DFT results

Compound  Symmetry  Method  Remark  ΔH_mix relative to ZrPd2Sn (Fm-3m) and ZrAg2Sn (Fm-3m) [meV atom⁻¹]
Zr4Ag3Pd5Sn4  P-43m  GGA-PBEsol  doubtful: the cell and its end members may not have kept one structure  -28.04